First-principles data

- sulvanite-type copper niobium selenide: r2SCAN+rVV10 cell volume per atom 22 Å3/atom